decomposition of adsorbed Rh(CH₂CHCH₂)₃ to adsorbed Rh(CH₂CHCH₂)₂ and adsorbed CH₂CHCH₂ on Rh(111) with 5.1 preadsorbed O atoms per nm², simulation cell of 1.57 nm² in the surface plane by optB88-vdW//rev-vdW-DF2 (remark: the same calculation in rev-vdW-DF2 missed its lab check on clean surfaces' barriers; the clean surface was searched harder than the layer; only an estimate, as no saddle converged; the clean surface's value is doubtful) => change in transition-state energy from the clean surface, with both energies relative to the gas -0.03 eV
ScAl₇N₈ (space group No. 8), phosphorus interstitial defect (Pᵢ), chemically ordered alloy by DD-RSH-CAM (remark: this charge state isn't settled) => nearest-neighbour P–N distance, charge state +3 1.66 angstrom, nearest-neighbour P–N distance, charge state 0 1.64 angstrom, nearest-neighbour P–N distance, charge state -1 1.65 angstrom